With r²SCAN, we obtain for GdY$_{2}$Mg$_{3}$HgAl$_{2}$ (space group Amm2) a ρλ along the worst axis of 88.1 ×10⁻¹⁶ Ω m².
Calculations on Ba$_{2}$Ag$_{7}$In (space group P$\bar{4}$m2) with r²SCAN yield a real dielectric function ε$_{1}$(633 nm) of -12 and an imaginary part of the relative permittivity at 633 nm of 13.
Calculations on Ba$_{2}$AgAu$_{3}$As$_{4}$ (space group P$\bar{4}$m2) with HSE yield a calculated bandgap of 0.0 eV.
With r²SCAN, we obtain for Zr5Ga6 (space group Cmmm) an ε$_{2}$^inter(0.5 eV) of 42, an ε$_{2}$^inter(0.75 eV) of 29, an ε$_{2}$^inter(1 eV) of 23, an ε$_{2}$^inter(1.25 eV) of 24, an ε$_{2}$^inter(1.5 eV) of 22 and an ε$_{2}$^inter(2 eV) of 15.
Calculations on ThH2Se (space group Pmmn, orthorhombic) with r²SCAN yield a mean atoms-in-molecules (AIM) basin volume for Th of 19.7 Å^3, a mean atoms-in-molecules (AIM) basin volume for H of 6.4 Å^3 and a mean atoms-in-molecules (AIM) basin volume for Se of 27.0 Å^3.
With r²SCAN+rVV10, we obtain for ordered AlSb$_{0.75}$As$_{0.25}$ (space group P$\bar{4}$3m) a mean atoms-in-molecules (AIM) charge on Al of 1.88 e, a mean atoms-in-molecules (AIM) charge on Sb of -1.84 e and a mean atoms-in-molecules (AIM) charge on As of -2.00 e.
With r²SCAN, we obtain for Ti$_{5}$WRh$_{4}$ (space group P4/mmm) a N(E$_{F}$) with SOC of 0.82 per eV per atom and a cohesion energy calculated with SO coupling of 5.85 eV per atom.
Calculations on FePd$_{2}$Pt$_{8}$ (space group C2/m) with r²SCAN yield an abs(m$_{spin}$) on Fe (SOC) of 3.53 μB, an abs(m$_{spin}$) on Pd (SOC) of 0.18 μB, an abs(m$_{spin}$) on Pt (SOC) of 0.26 μB and a total spin moment (SOC included) of 5.76 μB per formula unit.
With r²SCAN+rVV10, we obtain for La3AuN (space group P4/mbm, tetragonal) an optical reflectivity R at 450 nm of 43 %, an optical reflectivity R at 550 nm of 51 %, an optical reflectivity R at 633 nm of 54 % and an optical reflectivity R at 650 nm of 54 %.
With r²SCAN, we obtain for Ca$_{2}$Y$_{2}$Pt$_{3}$ (space group R$\bar{3}$m) a plasma energy ħω_p of 3.59 eV, a root mean square (RMS) electron velocity on the Fermi surface of 4.23 ×10⁵ m/s, a ρλ of 17.3 ×10⁻¹⁶ Ω m², a minimum unscreened plasma frequency of 3.06 eV, a highest plasma frequency ω$_{p}$ in any direction of 3.82 eV and a figure of merit ρλ along the optimal transport axis of 15.7 ×10⁻¹⁶ Ω m².
Calculations on LaMn2P2 (space group I4/mmm) with r²SCAN yield an interband ε$_{2}$ averaged over 800–2500 nm of 15.
With r²SCAN, we obtain for HfTiRh (space group P4/mmm) an optical reflectivity R at 450 nm of 57 %, an optical reflectivity R at 550 nm of 58 %, an optical reflectivity R at 633 nm of 58 % and an optical reflectivity R at 650 nm of 57 %.
Calculations on NaC$_{2}$N$_{3}$ (space group P2$_{1}$/c) with HSE yield a calculated E$_{g}$ (direct) of 4.79 eV and a calculated E$_{g}$ (with SOC) of 4.79 eV.
With r²SCAN, we obtain for Pd8GeSb2 (space group Immm) a Pd-4d N(E$_{F}$) per eV per Pd atom of 0.23, a Ge-4s N(E$_{F}$) per eV per Ge atom of 0.053, a Ge-4p N(E$_{F}$) per eV per Ge atom of 0.41, a Sb-5s N(E$_{F}$) per eV per Sb atom of 0.053 and a Sb-5p N(E$_{F}$) per eV per Sb atom of 0.36.
Calculations on CdGa$_{2}$Te$_{2}$Se$_{2}$ (space group C2) with r²SCAN+rVV10 yield an occupied Te 5s band center relative to the valence band maximum of -10.68 eV, a 5p orbital population per Te atom (occupied states) of 4.4, an occupied Te 5p band center relative to the valence band maximum of -2.10 eV, a 4p orbital population per Se atom (occupied states) of 4.6 and an occupied Se 4p band center relative to the valence band maximum of -2.57 eV.
With r²SCAN+rVV10, we obtain for C$_{16}$H$_{12}$MnN$_{2}$O$_{4}$ (space group P$\bar{1}$) an electron effective mass at 13° from the normal to the ab plane of 1.7 mₑ, a m$_{e}$* (14° from [100]) of 1.9 mₑ and an electron effective mass at 15° from the normal to the ac plane of 3.3 mₑ.
Calculations on TaSn2 (space group Fddd) with r²SCAN yield a compression modulus of 112 GPa.
With HSE, we obtain for BaSr$_{4}$Fe$_{5}$O$_{15}$ (space group Cmmm) a calculated bandgap of 0.0 eV.
Calculations on Na2TeO3 (space group P21/c) with r²SCAN yield a CB effective mass m$_{e}$* at 18° from the a* direction of 0.72 mₑ, an electron effective mass along [010] of 1.9 mₑ and a conduction-band effective mass at 18° from the c axis of 2.0 mₑ.
With r²SCAN+rVV10, we obtain for Fr6I5Br (space group C2/m) a V$_{zz}$(Br) of 0.36 ×10²¹ V/m², a (V$_{xx}$ − V$_{yy}$)/V$_{zz}$ at the Br site of 0.14, a magnitude of the Br quadrupole coupling constant of 2.68 MHz and a highest pure quadrupole resonance frequency of bromine of 1.35 MHz.
Calculations on Li3CeBr6 (space group C2) with r²SCAN+U shifted to the HSE06 gap yield a refractive index n (λ → ∞) of 1.71, a high-frequency dielectric constant ε$_{∞}$ of 2.92, a RI at 589 nm of 1.73, a Δn (long-wavelength limit) of 0.024, a refractive-index anisotropy at 589 nm of 0.025 and an Abbe number (ν$_{d}$) of 50.
Calculations on La$_{3}$NiAu (space group C2/m) with r²SCAN yield a mean atoms-in-molecules (AIM) charge on La of 0.98 e, a mean atoms-in-molecules (AIM) charge on Ni of -1.25 e and a mean atoms-in-molecules (AIM) charge on Au of -1.68 e.
With HSE, we obtain for Ti2GeO6 (space group Ibam) a calculated E$_{g}$ (direct) of 5.67 eV and a calculated E$_{g}$ (with SOC) of 5.67 eV.
Calculations on NbCo$_{4}$Ru (space group F$\bar{4}$3m) with r²SCAN yield a slope of ln(magnetic moment) vs. ln(volume) of 0.97 and a bulk modulus (K) of 232 GPa.
With r²SCAN+rVV10, we obtain for Nb$_{2}$OF$_{8}$ (space group P2/c) a ratio of bulk modulus to shear modulus of 2.18, a longitudinal speed of sound of 2.58 km s⁻¹, a transverse acoustic velocity of 1.38 km s⁻¹, a mean sound speed of 1.54 km s⁻¹, a Θ$_{D}$ of 189 K and a theoretical minimum κ$_{L}$ of 0.51 W/m-K.
With r²SCAN, we obtain for Pd$_{6}$Pt$_{5}$In (space group Cmmm) a mean atoms-in-molecules (AIM) basin volume for Pd of 14.5 Å^3, a mean atoms-in-molecules (AIM) basin volume for Pt of 16.8 Å^3 and a mean atoms-in-molecules (AIM) basin volume for In of 13.3 Å^3.
With r²SCAN+rVV10, we obtain for C13H17BrCl2N2OPtS (space group P-1) a H–C nearest-neighbor distance of 1.07 angstrom, a smallest carbon–carbon separation d$_{min}$ of 1.35 angstrom, a N–C nearest-neighbor distance of 1.35 angstrom, an O–S nearest-neighbor distance of 1.47 angstrom, a C–Br nearest-neighbor distance of 1.91 angstrom and a Pt–C nearest-neighbor distance of 1.98 angstrom.
Calculations on Sr$_{2}$Pd$_{3}$ZnAs$_{4}$ (space group P$\bar{4}$m2) with r²SCAN yield a magnitude of the Zn quadrupole coupling constant of 0.168 MHz and a highest pure quadrupole resonance frequency of zinc of 0.050 MHz.
With r²SCAN+rVV10, we obtain for AgHg$_{2}$I$_{5}$ (space group P1) a Hg–I nearest-neighbor distance of 2.68 angstrom and an Ag–I nearest-neighbor distance of 2.77 angstrom.
Calculations on Sc$_{4}$Pt$_{7}$Ga$_{6}$ (space group Im$\bar{3}$m) with r²SCAN yield a shear modulus G of 88.8 GPa, a tensile modulus of 225 GPa, a Poisson ratio of 0.27, a ρ$_{calc}$ of 11.7 g/cm³, a bulk modulus (K) of 160 GPa and a universal elastic anisotropy index of 0.00.
With r²SCAN, we obtain for Pd$_{2}$Pt$_{5}$Sb (space group Pbam) a plasma energy ħω_p of 3.54 eV, a root mean square (RMS) electron velocity on the Fermi surface of 3.12 ×10⁵ m/s, a ρλ of 13.8 ×10⁻¹⁶ Ω m², a minimum unscreened plasma frequency of 3.18 eV, a highest plasma frequency ω$_{p}$ in any direction of 3.89 eV and a figure of merit ρλ along the optimal transport axis of 12.2 ×10⁻¹⁶ Ω m².
Calculations on Ca2NiAl4Ge2 (space group I4/mmm) with r²SCAN yield an ε$_{2}$^inter(3 eV) of 22 and an ε$_{2}$^inter(5 eV) of 8.2.